| Compound | Symmetry | Method | Result |
|---|---|---|---|
| Ca2Pd4Sn3 | Cmce, no. 64 | DFT (r2SCAN) | reflectance (450 nm) 43 %; reflectance (550 nm) 58 %; reflectance (633 nm) 66 %; reflectance (650 nm) 67 % |
| YCo2RuGa4 | R-3m, no. 166 | DFT (r2SCAN) | mean Bader charge (Y) 1.67 e; mean Bader charge (Co) -0.38 e; mean Bader charge (Ru) -0.75 e; mean Bader charge (Ga) -0.04 e |
| C12H28N2O4Pd | P-1 | r2SCAN+rVV10 | distance to the next valence band 0.07 eV |
| Zr3NbC4 | R-3m | DFT (r2SCAN) | elastic constant (C11) 494 GPa; elastic constant (C12) 123 GPa; elastic constant (C13) 132 GPa; elastic constant (C33) 488 GPa; elastic constant (C44) 195 GPa; elastic constant (C14) -12.8 GPa |
| MnFeSi | P3m1, no. 156 | DFT (r2SCAN) | elastic constant (C11) 410 GPa; elastic constant (C12) 108 GPa; elastic constant (C13) 45.3 GPa; elastic constant (C33) 391 GPa; elastic constant (C44) 131 GPa; elastic constant (C14) -24.6 GPa |
| K5AuAs2 | P63/mmc | r2SCAN+rVV10 | electrons per atom (filled shells, K 3p) 6.0; band centre from the valence band top (filled shells, K 3p) -14.93 eV; electrons per atom (filled shells, Au 5d) 9.7; band centre from the valence band top (filled shells, Au 5d) -3.96 eV; electrons per atom (filled shells, As 4s) 1.8; band centre from the valence band top (filled shells, As 4s) -9.51 eV |
| C38H38O2 | P-1, no. 2 | r2SCAN+rVV10 | formation energy -0.07 eV per atom |
| Sc2FeGa | P4/mmm, no. 123 | DFT (r2SCAN) | mean Bader basin volume (Sc) 11.7 Å³; mean Bader basin volume (Fe) 22.4 Å³; mean Bader basin volume (Ga) 25.1 Å³ |
| La2FeN3 | Immm, no. 71 | DFT (r2SCAN) | volume 14.9 Å³ per atom |
| Ag2SnSeS2 | Cmc2_1, no. 36 | r2SCAN+rVV10 | mean Bader basin volume (Ag) 22.7 Å³; mean Bader basin volume (Sn) 20.2 Å³; mean Bader basin volume (Se) 31.6 Å³; mean Bader basin volume (S) 26.8 Å³ |
| C8H12F6N3P | P-1, no. 2 | DFT (r2SCAN) | r2SCAN gap without the coupling 5.17 eV |
| HfTeSe4 | P2/m, no. 10 | hybrid DFT (HSE06) | calculated least direct gap 1.22 eV; calculated band gap with spin-orbit coupling 1.07 eV; calculated least direct gap with spin-orbit coupling 1.07 eV |